DFT results

Calculations on Ir(100) with adsorbed CCH2CCHCHCC with r2SCAN+rVV10//rev-vdW-DF2 (remark: the same calculation in rev-vdW-DF2 missed its lab check) yield a formation energy (against CH4(g) and H2(g)) of 6.54 eV.
Calculations on OH adsorbed on Al/Cu-terminated θ-CuAl2(101) with r2SCAN+rVV10//rev-vdW-DF2 (remark: the same calculation in rev-vdW-DF2 missed its lab check) yield a formation energy (against H2O(g) and H2(g)) of -1.37 eV.
With r2SCAN+rVV10//rev-vdW-DF2, we obtain for atomic O adsorbed on Al/Co-terminated CoAl(110) precovered with 3.3 Al(CH3) per nm² (0.91 nm² cell) (remark: the same calculation in rev-vdW-DF2 missed its lab check on clean surfaces; the energy of spin polarization is rev-vdW-DF2's; the program warned about an electronic state; the slab's lower magnetic state isn't used) a formation energy (against H2O(g) and H2(g)) of -0.91 eV and a change in adsorption energy from the clean surface (positive if weaker) of -0.07 eV.
Calculations on Zn on Si's site near the interface of amorphous SiO2 on amorphous InGaZnO4 (1.0 Å into the amorphous SiO2 from interface 1, at a site bonded to 4 O, Fermi level at the VBM of amorphous InGaZnO4, against hcp Zn and Si) with HSE06 (remark: one site in one model; not converged with the cell's size; a hybrid's energy for a metal is a doubtful reference; not checked against measurements) yield a formation energy (charge 0) of 9.35 eV and a formation energy (charge -2) of 11.18 eV.
With RPBE//rev-vdW-DF2, we obtain for COOH adsorbed on Si/Ti-terminated C54-TiSi2(131) (axes a < b < c) (remark: the same calculation in rev-vdW-DF2 missed its lab check) a formation energy (against H2O(g), CH4(g) and H2(g)) of 1.63 eV.
With r2SCAN, we obtain for O interstitial near the amorphous HfO2/amorphous SiO2 interface (2.1 Å into the amorphous HfO2 from interface 2, bonded to 1 Hf + 1 Si at charge 0, bonded to 2 Hf + 1 Si at charge -2, Fermi level at the VBM of amorphous HfO2, against O2 molecules) (remark: one site in one model; the defect moves or rebonds away from this site; not checked against measurements) a formation energy (charge 0) of 0.39 eV.
With optB88-vdW//rev-vdW-DF2, we obtain for CH3CH2CH2C adsorbed on Al-terminated Ni2Al3(10-11) (remark: the same calculation in rev-vdW-DF2 missed its lab check) a formation energy (against CH4(g) and H2(g)) of 1.96 eV.
With DD-PBE0, we obtain for F on O's site in amorphous In-Ga-Zn oxide (In:Ga:Zn = 10:1:1) (at an O site originally bonded to Ga at 1.86 Å, Ga at 1.87 Å, Zn at 1.97 Å, Fermi level at the conduction band minimum, against ½F2 and ½O2) (remark: a learned potential made the glass; not checked against measurements; one site in one model; includes a lasting rearrangement of the glass) a formation energy (charge +1) of -1.48 eV.